Simulation summary

Compound; Space group; Case; Theory; Remark; Result
ZrVFe; Amm2; -; the RPA on formation and cohesion (on r2SCAN's orbitals); from hcp Zr; compound formation energy from RPA total energies -0.165 eV per atom
LaCu2GaGe; P4/nmm; (001) surface plane; r2SCAN meta-GGA; -; surface energy σ 1.38 J m-2
Ca4N2S; Cmcm; -; QSGW; -; Eg^dir (QSGW) 3.02 eV
Y3IrO6; R-3; -; HSE06 hybrid DFT; -; theoretical Eg 3.85 eV
FeCo2Al4; I4/mmm; -; r2SCAN meta-GGA; -; net spin moment 0.03 μB/atom
Fe5Co3; Im-3m; -; PBEsol+DMFT at 600 K with a fixed double counting; -; "relative DMFT spectral weight of the magnetic ions at the poorer gap edge (taken as 0 for no gap or a gap set by a wide band) 0.00 %; average long-lived magnetic moment of the Fe atoms from DMFT 2.17 μB"
MnAl3; I4/mmm; -; r2SCAN meta-GGA; -; atomic volume 14.4 Å3/atom
NbNiAl; Imma; (103) surface plane; r2SCAN meta-GGA; -; surface energy σ 2.53 J m-2